Simulation summary

[PBEsol] ZrHf₃O₈ in #38, (001)-plane biaxial strain: +3%, cell clamped out of plane: lowest zone-center optical phonon frequency (negative if imaginary) = -74.00 cm^-1, mean high-frequency relative permittivity = 5.301, direction-averaged n(0) = 2.302
[PBEsol] Zn₅Hf₃ in #47: mean density of states in a window of roughly ±0.2 eV centred on EF = 0.613 states/eV per atom